r2SCAN+rVV10 predicts that BuSH adsorbed on bare Ge(100), with buckled dimers (p(2×2)) (coverage 0.78 per nm², intact) has a shortest interfacial S-Ge bond, adsorbate S to substrate Ge of 2.47 Å and a largest S-H bond length change upon adsorption of 0.010 Å.